rMS-RPBEl predicts that a neutral Y vacancy in YCu3O4 (Pm-3n) (32-atom cell, from the pure elements) (remark: doubtful: it includes the strain energy of another functional's geometry) has a formation enthalpy of 6.79 eV.